We ran PBEsol+D3 on the (100) surface of Ga3PSb2 [I-4m2] (8.5 Å film) and found that its electron affinity is 4.28 eV.

We ran PBEsol on a CuPt-ordered InP₀.₅As₀.₅(11-20) slab [No. 160] (8.5-Å-thick slab) and found that its electron affinity is 4.01 eV.